Calculated properties

In2BiTe (indium bismuth telluride) (P4/mmm, no. 123), spin-orbit: if heavy
functional: Eliashberg theory (on r²SCAN's linear response, with PBEsol's spin-orbit correction)
Tc (isotropic Migdal–Eliashberg): 3.4 K
r2SCAN superconducting critical temperature from the anisotropic Eliashberg equations with any spin–orbit coupling (SOC) correction applied: 3.5 K
electron-phonon coupling constant λ: 0.85
logarithmic moment ω_log of the Eliashberg spectral function at the r2SCAN level, after any spin-orbit correction: 7.0 meV
r2SCAN electronic specific heat coefficient γ, including any spin-orbit correction: 7.47 mJ/(mol K²)
intrinsic London penetration depth from r²SCAN, with any correction for spin-orbit coupling: 48 nm

SrLa2O4 (strontium lanthanum oxide) (Fd-3m, no. 227)
functional: HSE06
computed Eg (direct): 5.16 eV
ρ_calc: 5.23 g/cc
decomposition energy ΔEd (compound minus competing phases): 61 meV per atom

AlH2O4V (C2/m, no. 12)
functional: r²SCAN+rVV10
shear modulus G: 58 GPa
Young modulus: 151 GPa

MgAs2Cl2 (P-3m1)
functional: r²SCAN+rVV10
B0: 25 GPa